DFT results

Ba2CuF6 (Cmce); r2SCAN+U; formation energy per atom -3.46 eV atom⁻¹